First-principles data

F-substituted beta-Ga2O3 (C2/m, O-site fraction 1.11%, dopant concentration 6.3×10²⁰ cm⁻³), periodic array of neutral dopants, site beside 3 Ga (1 of them tetrahedral), at the undoped r2SCAN lattice, site symmetry m | r²SCAN (remark: not checked against measurements; another form is close in energy, and other methods may prefer it) | lattice strain along a if the cell were freed: 0.132 % | lattice strain along b if the cell were freed: 0.180 % | lattice strain normal to a and b if the cell were freed: 0.184 % | linear lattice strain per dopant density: 2.61 Å³ | theoretical change in the band gap from the dopants' lattice strain alone: -0.040 eV
β-Ga2O3 (space group C2/m) doped with 1.6×10²¹ cm⁻³ Cl (2.78% substitution on the O sublattice), periodic array of neutral dopants, site beside 3 Ga (1 of them tetrahedral), at the undoped r2SCAN lattice, site symmetry m | r²SCAN (remark: not checked against measurements) | lattice strain along a if the cell were freed: 0.781 % | lattice strain along b if the cell were freed: 0.735 % | lattice strain normal to a and b if the cell were freed: 1.011 % | linear lattice strain per dopant density: 5.31 Å³ | theoretical change in the band gap from the dopants' lattice strain alone: -0.203 eV
β-Ga2O3 (C2/m) with Tl on 4.17% of the Ga sites (1.6×10²¹ cm⁻³), periodic array of neutral dopants, site beside 6 O, at the undoped r2SCAN lattice, site symmetry m | r²SCAN (remark: not checked against measurements) | lattice strain along a if the cell were freed: 0.661 % | lattice strain along b if the cell were freed: 0.849 % | lattice strain normal to a and b if the cell were freed: 0.392 % | linear lattice strain per dopant density: 4.00 Å³ | theoretical change in the band gap from the dopants' lattice strain alone: -0.149 eV
Al-substituted beta-Ga2O3 (C2/m, Ga-site fraction 2.5%, dopant concentration 9.5×10²⁰ cm⁻³), periodic array of neutral dopants, site beside 6 O, at the undoped r2SCAN lattice, site symmetry m | r²SCAN (remark: not checked against measurements; another form is close in energy, and other methods may prefer it) | lattice strain along a if the cell were freed: -0.120 % | lattice strain along b if the cell were freed: -0.137 % | lattice strain normal to a and b if the cell were freed: -0.089 % | linear lattice strain per dopant density: -1.21 Å³ | theoretical change in the band gap from the dopants' lattice strain alone: 0.027 eV